First-principles data

* α-BeO, interstitial W diffusion, path: the lowest for long-range travel within one plane, charge +2: DD-r2SCAN (remark: a rival form or path lies close; not checked against measurements) activation volume for migration (positive when the barrier increases with pressure) 2.4 Å3
* α-Al2O3 [R-3c], C migration by the interstitial mechanism, path: the lowest for long-range travel, charge +4: DFT-HSE06 (remark: depends on the cell's size; a rival form or path lies close; not checked against measurements) activation volume for migration (positive when the barrier increases with pressure) 4.0 Å3, ∂Em/∂ε_biax in the (001) plane, tensile strain positive -311 meV/%, lower limit over orientations of the slope of hopping barrier versus tensile strain, uniaxial loading along [100] -196 meV/%, maximum strain derivative of the migration barrier over orientations, uniaxial stress along [100] (tensile strain positive) 2 meV/%